First-principles data

Compound	System	Method	Bader charge on C in the ground state [e]	Bader atomic charge q(C) in the core-hole final state, hole charge counted [e]	Extra electrons in the adsorbate's Bader volumes with the core hole relative to the ground state (overestimate of charge transfer)	Peak-to-peak variation of the initial-state carbon 1s shift among like atoms [eV]
clean monoclinic HfO2(-111) slab	C atom (bonded to 3 H and N; one of 3 alike) of intact adsorbed NMe3, adsorbate coverage of 0.76 per nm²	r²SCAN on r²SCAN+rVV10 geometries	0.26	-0.82	0.14	0.32